DFT results

We ran transition-state theory on optB88-vdW//r²SCAN+rVV10 on tris(acetylacetonato)iridium adsorbed on a full inhibitor layer of (dimethylamino)trimethylsilane (bound by SiMe3(NMe2) + H* → SiC3H9* + C2H7N; 0.7 per nm²) on methyl-terminated amorphous SiO₂ with residual OH (2.8 Si-CH₃ and 1.4 OH per nm²), a model of SiOCH (1.45 nm² surface unit cell) (remark: not checked against measurements; crowded by its periodic images; one patch of a glass that a learned potential made; the slab may have a lower form; with estimated vibrations) and found that its Arrhenius activation energy of molecular desorption (250 °C) is 1.32 eV, its log10 of the rate constant of molecular desorption in s⁻¹ (150 °C) is 3.2, its log10 of the rate constant of molecular desorption in s⁻¹ (250 °C) is 6.2 and its log10 of the rate constant of molecular desorption in s⁻¹ (350 °C) is 8.2.
We ran transition-state theory on r²SCAN+rVV10 on tetrakis(dimethylamido)hafnium adsorbed on a full inhibitor layer of pyrrole (bound by pyrrole → C4H4N* + ½ H2; 4.7 per nm²), less one molecule per cell, on bare tungsten(110) (1.48 nm² surface unit cell) (remark: not checked against measurements; with estimated vibrations) and found that its Arrhenius activation energy of molecular desorption (250 °C) is 1.07 eV, its log10 of the prefactor of molecular desorption in s⁻¹ (250 °C) is 19.1, its log10 of the rate constant of molecular desorption in s⁻¹ (150 °C) is 6.3, its log10 of the rate constant of molecular desorption in s⁻¹ (250 °C) is 8.8 and its log10 of the rate constant of molecular desorption in s⁻¹ (350 °C) is 10.4.